First-principles data

crystal & symmetry & system & functional & remark & result \\
\hline
reaction AsOI2(g) + e⁻ → AsOI⁻(g) + I(g) & - & - & CCSD(T)//ωB97X-D3(BJ) & not checked against measurements & Eth (thermochemical, 0 K) -1.62 eV \\
otherwise H-terminated Ge(001)-(2×1) & - & reaction SiH2Cl* → SiH* + HCl(g) (elimination from an adsorbed fragment; the group's Cl leaves with one of its own H atoms) at the two atoms of one dimer (Ge-SiH2Cl and Ge-H), 2.56 nm² cell & rev-vdW-DF2//r²SCAN+rVV10 & not checked against measurements & reaction energy with products at infinite separation 2.54 eV; reaction energy ΔE before by-product desorption, products adsorbed 2.30 eV; E_des of the gaseous product 0.24 eV \\
strontium-doped tetragonal ZrO2 (space group P42/nmc) with Sr on 9.38% of its cation sites and compensating vacancies on 4.69% of its O sites & - & stress-free, one quasi-random Zr29Sr3O61 cell & DFT-PBEsol & the same calculation in r2SCAN+rVV10 missed its lab check; the tetragonal cell is distorted, and is tetragonal only on average; nearer to cubic than to tetragonal & total energy relative to the ferroelectric orthorhombic phase (Pca21) -73.2 meV per formula unit \\
TiN(100) (clean surface) & - & O atom (bonded to H, and to Ti of the surface) of intact adsorbed OH, coverage 0.86 per nm² & r²SCAN+rVV10 & - & O–H bond length 0.96 Å; distance from adsorbate O to the bonded surface Ti atom 1.86 Å; z coordinate relative to the highest non-hydrogen atom of the slab without adsorbate 2.0 Å \\
one Cu atom filling a single Co vacancy 0.2 Å beneath the Al/Co-terminated (110) facet of CoAl & - & - & rev-vdW-DF2 & - & Cu height above the topmost atoms of the clean surface -0.05 Å; off-site displacement of Cu 0.16 Å; nearest-neighbor Cu–Al distance 2.51 Å; nearest-neighbor Cu–Co distance 2.82 Å; net charge on copper (Bader partitioning) -1.05 e; maximum host-atom displacement 0.08 Å \\
amorphous phase of InGaZnO4 (270 K/ps quench) & - & O vacancy holding one H (charge 0; as H on metal; the missing O was bonded to 2 In and 1 Ga; nearest metals In at 2.0 Å, Zn at 2.2 Å, Zn at 2.6 Å, Zn at 2.7 Å and Ga at 2.9 Å) & hybrid DFT (HSE06) & not checked against measurements; a learned potential made the glass; it may ionize in a larger cell & Eq − ½(E_(q−1) + E_(q+1)) (> 0: charge state q never stable) -0.04 eV \\
fluorine-terminated m-ZrO2(-111) with a F surface density of 18.0 nm⁻² & - & reaction Zr* + F* + HCl(g) → ZrCl* + HF(g) at a top Zr atom (originally bonded to already come out onto the surface, 6.4 Å from its site, and has 6 F), in a rebuilt form of the surface, 1.33 nm² cell & r²SCAN+rVV10 & not checked against measurements; the surface has many rebuilt forms, and lower ones may exist; the surface is metastable, as it has a lower form & ligand uptake energy (negative = exothermic) 0.23 eV \\
W(110) at a terrace loading of 3.5 Cl/nm² & - & etch step *WCl4 + *Cl → WCl5(g) (the W is an adatom, and takes Cl from the terrace), 1.13 nm² cell & transition-state theory on r²SCAN+rVV10 & not checked against measurements; the products lie above the transition state & log10 of the rate constant for crossing the barrier from the initial state, in s⁻¹, at 25 °C -4.2; log10 of the rate constant for crossing the barrier from the initial state, in s⁻¹, at 250 °C 3.0; log10 of the rate constant for crossing the barrier from the initial state, in s⁻¹, at 600 °C 6.8 \\
amorphous Hf2Si2O5N2 & - & reaction Si-N + H2O → Si-OH + H-N of one molecule with one Si-N bond, at one 1.69 Å bond picked for a low transition state, with the attacked Si bonded to 3 O and 1 N, and the leaving N to 1 Si and 3 Hf at angles of 95°, 97° and 138° to the bond & PBE0-D3(BJ) on r²SCAN+rVV10 geometries & the same calculation in r2SCAN+rVV10 missed its lab check on reaction energies; a learned potential made the glass; other bonds change too; the search is unsure in glasses with a metal; the attacked bond doesn't fully break & product-state energy with the free molecule plus empty glass as the zero of energy (negative = more stable) -0.57 eV \\
gaseous RhF & - & - & ωB97M-V//PBE0-D3(BJ) & spin-orbit coupling is treated only roughly; the program warned about an electronic state & ground-state spin multiplicity 3 \\
hexagonal Y5Ge3C & P6_3/mcm & r2SCAN structure & LAK + Boltzmann transport with a constant mean free path & not checked against measurements & transverse orbital magnetoresistance ratio averaged over three axes for field times mean free path of 100 T nm 2.8 %; transverse orbital magnetoresistance ratio averaged over three axes for field times mean free path of 1000 T nm 70 %; longitudinal orbital magnetoresistance Δρ/ρ at Bℓ = 100 T nm, averaged over three axes 1.5 %; longitudinal orbital magnetoresistance Δρ/ρ at Bℓ = 1000 T nm, averaged over three axes 26 % \\
4H-SiC & P63mc & Ag on Si's site, on the hexagonal site of Si, net spin 2 μB at charge -1 and 1 μB at charge -2 & HISS & the spin is unsure; such values missed their lab check & emission linewidth at 0 K for electron capture by the -1 charge state 0.35 eV; free-to-bound emission linewidth at 0 K (hole capture in charge state -2) 0.34 eV \\